## BaSrZr2O6 (Amm2, #38), -2% biaxial strain parallel to (100)
GGA-PBEsol results
E(ε) − E(0): 14.04 meV atom⁻¹
⟨σ_∥⟩ (tension positive): -7.967 GPa

## Cu4Ni2SiGeO10 (Cm, #8), ε_[001] = +2.25%, uniaxial
GGA-PBEsol results
remark: doubtful
E(ε) − E(0): 3.145 meV atom⁻¹
σ (uniaxial, tension positive): 3.836 GPa

## MnCo5Ga2 (I4/mmm), +2% biaxial strain in the (110) plane
PET-OMat-S (machine-learned potential) results
E(ε) − E(0): 5.116 meV atom⁻¹
⟨σ_∥⟩ (tension positive): 3.523 GPa

## Cu2SiSe3 (Cc, #9), (010)-plane biaxial strain: +2.25%, cell clamped out of plane
MACE-MPA-0+D3(BJ) (machine-learned potential) results
E(ε) − E(0): 9.537 meV atom⁻¹
⟨σ_∥⟩ (tension positive): 3.167 GPa

## Sc4In2GaN7 (I4mm, #107), ε_[001] = +0.8%, uniaxial
GGA-PBEsol results
E(ε) − E(0): 0.536 meV atom⁻¹
σ (uniaxial, tension positive): 2.011 GPa

## Te3As4 (R-3m, #166), ε_[0001] = +3%, uniaxial
r²SCAN+D3(BJ) results
E(ε) − E(0): 1.781 meV atom⁻¹
σ (uniaxial, tension positive): 0.729 GPa

## GeSi5 (C222, #21), +1.5% biaxial strain parallel to (001)
Tersoff (force field) results
E(ε) − E(0): 4.044 meV atom⁻¹
⟨σ_∥⟩ (tension positive): 2.092 GPa

## NaVS2 (R3m), -2% uniaxial strain along [11-20]
SevenNet-0 (machine-learned potential) results
remark: not the ground state
E(ε) − E(0): 1.117 meV atom⁻¹
σ (uniaxial, tension positive): -0.970 GPa

## As4S3Te3, nanosheet, under an in-plane biaxial strain of +1.5%
MACE-MPA-0 (machine-learned potential) results
E(ε) − E(0): 1.525 meV atom⁻¹
average in-plane stress (tensile positive): 0.560 N/m

## Hg3ZnS2Se2 (P3m1, #156), ε_[1-100] = +1%, uniaxial
r²SCAN results
E(ε) − E(0): 0.277 meV atom⁻¹
σ (uniaxial, tension positive): 0.389 GPa

## GeI3 (R-3), +1.5% biaxial strain in the (10-10) plane
PBEsol+D3 results
E(ε) − E(0): 1.436 meV atom⁻¹
⟨σ_∥⟩ (tension positive): 0.381 GPa

## BaPbTi2O6 (Amm2, #38), ε_[010] = +1.6%, uniaxial
r²SCAN results
E(ε) − E(0): 1.849 meV atom⁻¹
σ (uniaxial, tension positive): 3.248 GPa

## Cs4CdZnGe2 (C2/m, #12), -1.5% biaxial strain parallel to (001)
PET-OMAD-S (machine-learned potential) results
E(ε) − E(0): 1.496 meV atom⁻¹
⟨σ_∥⟩ (tension positive): -0.432 GPa

## cubic CsPbCl3 (Pm-3m, #221), -3% biaxial strain parallel to (001)
GGA-PBEsol results
E(ε) − E(0): 15.84 meV atom⁻¹
⟨σ_∥⟩ (tension positive): -2.397 GPa

## Pt5Cu2Al7 (Cmmm, #65), -1.6% biaxial strain parallel to (001)
PET-OMat-S (machine-learned potential) results
E(ε) − E(0): 2.132 meV atom⁻¹
⟨σ_∥⟩ (tension positive): -1.503 GPa

## CdBr2, nanosheet, uniaxially strained in-plane by +2%, normal to a shortest lattice vector
MACE-MPA-0+D3(BJ) (machine-learned potential) results
E(ε) − E(0): 1.220 meV atom⁻¹
uniaxial stress as force per unit width (positive for tension): 0.416 N/m

## Nb3Al (P4/mmm, #123), strained +1.5% in shear between [110] and [001]
PET-OMat-S (machine-learned potential) results
E(ε) − E(0): 0.613 meV atom⁻¹
shearing stress: 0.747 GPa

## γ-TeO2 (P2_12_12_1, #19), ε_[001] = +2%, uniaxial
PET-MAD-S 1.6 (machine-learned potential) results
E(ε) − E(0): 0.710 meV atom⁻¹
σ (uniaxial, tension positive): 0.723 GPa

## Cd3HgS2Se2 (R3m), +1.6% biaxial strain in the (11-20) plane, other dimensions held
GGA-PBEsol results
E(ε) − E(0): 4.582 meV atom⁻¹
⟨σ_∥⟩ (tension positive): 1.882 GPa

## Pt3NiS8 (R-3m), +1.6% biaxial strain in the (10-10) plane
rev-vdW-DF2 results
E(ε) − E(0): 2.659 meV atom⁻¹
⟨σ_∥⟩ (tension positive): 1.496 GPa

## Nb5V2 (I4/mmm, #139), -3.6% biaxial strain parallel to (001)
r²SCAN results
E(ε) − E(0): 38.12 meV atom⁻¹
⟨σ_∥⟩ (tension positive): -10.02 GPa

## Ru2FeAl (Fm-3m, #225), +1.6% biaxial strain parallel to (110)
MACE-MPA-0 (machine-learned potential) results
remark: not the ground state
E(ε) − E(0): 8.676 meV atom⁻¹
⟨σ_∥⟩ (tension positive): 6.240 GPa

## Fe3Co (Immm, #71), +4.5% biaxial strain parallel to (010)
MEAM (force field) results
E(ε) − E(0): 47.71 meV atom⁻¹
⟨σ_∥⟩ (tension positive): 13.16 GPa

## Pt2NiCu9 (Cmmm, #65), +1.5% biaxial strain parallel to (001)
EAM (force field) results
E(ε) − E(0): 2.029 meV atom⁻¹
⟨σ_∥⟩ (tension positive): 1.755 GPa

## ZnN6 (C2), -2% biaxial strain in the (001) plane
PET-MAD-S 1.6+D3(BJ) (machine-learned potential) results
E(ε) − E(0): 1.810 meV atom⁻¹
⟨σ_∥⟩ (tension positive): -1.019 GPa

## Cu2HgGeSe2Te2 (Amm2, #38), ε_[100] = +1.2%, uniaxial
GGA-PBEsol results
E(ε) − E(0): 0.626 meV atom⁻¹
σ (uniaxial, tension positive): 0.661 GPa

## wurtzite ZnTe (P6_3mc, #186), -2.4% biaxial strain parallel to (10-10)
bond-order (force field) results
E(ε) − E(0): 9.342 meV atom⁻¹
⟨σ_∥⟩ (tension positive): -2.295 GPa

## Na2Ga2SeTe3 (Fmm2), +1.2% biaxial strain in the (010) plane
SevenNet-l3i5 (machine-learned potential) results
E(ε) − E(0): 1.257 meV atom⁻¹
⟨σ_∥⟩ (tension positive): 0.580 GPa

## In6GaAs6Sb (R3m, #160), +3.6% biaxial strain parallel to (0001)
BEEF-vdW results
E(ε) − E(0): 20.96 meV atom⁻¹
⟨σ_∥⟩ (tension positive): 2.894 GPa

## Hf2Nb3MoN6 (Amm2, #38), -3% biaxial strain parallel to (001)
MACE-MPA-0 (machine-learned potential) results
E(ε) − E(0): 33.17 meV atom⁻¹
⟨σ_∥⟩ (tension positive): -15.86 GPa

## K3Ag2AuAs2 (C2/m, #12), -2.4% biaxial strain parallel to (001)
PET-OMat-S (machine-learned potential) results
E(ε) − E(0): 3.648 meV atom⁻¹
⟨σ_∥⟩ (tension positive): -0.889 GPa

## Ga4P2AsSb (P3m1, #156), +1.5% biaxial strain parallel to (0001)
N12 results
E(ε) − E(0): 4.670 meV atom⁻¹
⟨σ_∥⟩ (tension positive): 2.366 GPa